{"formula": "PtNi2Nb2", "sg": "P4/mbm", "xc": "r²SCAN", "shortest Ni–Ni bond length [Å]": 2.37, "nearest-neighbour Nb–Ni distance [Å]": 2.48, "nearest-neighbour Ni–Pt distance [Å]": 2.61}
{"formula": "TaNiVS4", "sg": "Imma", "xc": "r²SCAN", "absolute value of the spin moment μS at the Ni site (SOC included) [Bohr magnetons]": 0.61, "absolute value of the spin moment μS at the V site (SOC included) [Bohr magnetons]": 1.90, "net spin magnetic moment including spin–orbit interaction [μB per formula unit]": 1.70}